First-principles data

amorphous In-Ga-Zn oxide (In:Ga:Zn = 1:2:1), O atom (neighbours Ga at 1.93 Å (which has 3 O), In at 2.15 Å (6 O), In at 2.22 Å (5 O); 2.9 Å from the defect) at an O vacancy holding one H (charge 0; as H on metal; the missing O was bonded to 1 In, 2 Ga and 1 Zn; nearest metals Ga at 1.8 Å, In at 1.9 Å, Zn at 2.6 Å, Ga at 2.6 Å and In at 3.6 Å)
functional: LAK on r2SCAN geometries
remark: not checked against measurements; a learned potential made the glass; this form is never the stable one in HSE06
isotropic ¹⁷O hyperfine coupling: -63.4 MHz
principal ¹⁷O hyperfine value (smallest in size): -49.5 MHz
principal ¹⁷O hyperfine value (middle in size): -49.8 MHz
principal ¹⁷O hyperfine value (largest in size): -91.0 MHz